DFT results

| Crystal | System | Functional | Remark | Result |
|---|---|---|---|---|
| a-Al₂O₃ slab with 7.2 surface OH per nm² | MoOF4 adsorbed, cell footprint 1.11 nm² | transition-state theory on HSE06-D3(BJ)//r2SCAN+rVV10 | not checked against measurements; one patch of a glass that a learned potential made; the reference surface relaxed to a lower form; the slab has a lower form | Arrhenius activation energy E_a,des for desorption of the intact molecule, T = 250 °C 1.99 eV; log10(k_des/s⁻¹) for molecular desorption at 150 °C -6.2; log10(k_des/s⁻¹) for molecular desorption at 250 °C -1.7; log10(k_des/s⁻¹) for molecular desorption at 350 °C 1.4; log10(k_des/s⁻¹) for molecular desorption at 450 °C 3.6 |
| bare Ru(0001) | (cyclopentadienyl)tris(dimethylamido)hafnium adsorbed on a full inhibitor layer of acetylacetone (enol) (bound by Hacac → C5H7O2* + ½ H2; 2.5 per nm²), less one molecule per cell,, 1.57 nm² cell | transition-state theory on r2SCAN+rVV10 | not checked against measurements; with estimated vibrations | Arrhenius activation energy E_a,des for desorption of the intact molecule, T = 250 °C 1.10 eV; lg(A/s⁻¹) for desorption of the undissociated molecule, T = 250 °C 19.1; log10(k_des/s⁻¹) for molecular desorption at 150 °C 6.0; log10(k_des/s⁻¹) for molecular desorption at 250 °C 8.6; log10(k_des/s⁻¹) for molecular desorption at 350 °C 10.2 |
| a-SiO₂ slab with 4.1 surface OH per nm² | tricarbonyl(1,3-cyclohexadiene)ruthenium adsorbed on a full inhibitor layer of (dimethylamino)trimethylsilane (bound by SiMe3(NMe2) + H* → SiC3H9* + C2H7N; 2.8 per nm²), less one molecule per cell,, cell footprint 1.45 nm² | transition-state theory on HSE06-D3(BJ)//r2SCAN+rVV10 | not checked against measurements; one patch of a glass that a learned potential made; the slab has a lower form; with estimated vibrations | Arrhenius activation energy E_a,des for desorption of the intact molecule, T = 250 °C 0.62 eV; log10(k_des/s⁻¹) for molecular desorption at 150 °C 10.7; log10(k_des/s⁻¹) for molecular desorption at 250 °C 12.1; log10(k_des/s⁻¹) for molecular desorption at 350 °C 13.0 |
| a-Si₃N₄ surface bearing 4.3 NH₂ groups and 4.3 NH groups per nm² | tricarbonyl(trimethylenemethane)ruthenium adsorbed on a full inhibitor layer of acetic acid (bound by AcOH + NH2* → C2H3O2* + NH3; 4.3 per nm²), cell footprint 1.16 nm² | transition-state theory on optB88-vdW//r2SCAN+rVV10 | not checked against measurements; one patch of a glass that a learned potential made; the slab has a lower form; with estimated vibrations | Arrhenius activation energy E_a,des for desorption of the intact molecule, T = 250 °C 0.71 eV; log10(k_des/s⁻¹) for molecular desorption at 150 °C 9.0; log10(k_des/s⁻¹) for molecular desorption at 250 °C 10.7; log10(k_des/s⁻¹) for molecular desorption at 350 °C 11.8 |
| pristine W(110) | 1,2,4-triazole adsorbed, cell footprint 1.13 nm² | transition-state theory on rev-vdW-DF2//r2SCAN+rVV10 | this method missed its lab check on desorption | Arrhenius activation energy E_a,des for desorption of the intact molecule, T = 250 °C 2.17 eV; log10(k_des/s⁻¹) for molecular desorption at 150 °C -7.2; log10(k_des/s⁻¹) for molecular desorption at 250 °C -2.2; log10(k_des/s⁻¹) for molecular desorption at 350 °C 1.2; log10(k_des/s⁻¹) for molecular desorption at 450 °C 3.5 |
| a-HfO₂ slab with 6.7 surface OH per nm² | AsH3 adsorbed, cell footprint 1.19 nm² | transition-state theory on r2SCAN+rVV10 | not checked against measurements; one patch of a glass that a learned potential made | Arrhenius activation energy E_a,des for desorption of the intact molecule, T = 250 °C 0.42 eV; lg(A/s⁻¹) for desorption of the undissociated molecule, T = 250 °C 14.7; log10(k_des/s⁻¹) for molecular desorption at 150 °C 9.7; log10(k_des/s⁻¹) for molecular desorption at 250 °C 10.7; log10(k_des/s⁻¹) for molecular desorption at 350 °C 11.3; log10(k_des/s⁻¹) for molecular desorption at 450 °C 11.8 |